Within rev-vdW-DF2, SiHCl₃ on iPr-amd-precovered Co/Si-terminated CoSi(100) (1.3 iPr-amd/nm²) (1.56 nm² cell, iPr-amd: N,N'-diisopropylacetamidinate) is found to have a Bader charge on the adsorbate (net) of -0.06 e, an adsorption-induced work function change of 0.04 eV and an upper end of the adsorbate's harmonic vibrational spectrum of 2201 cm⁻¹.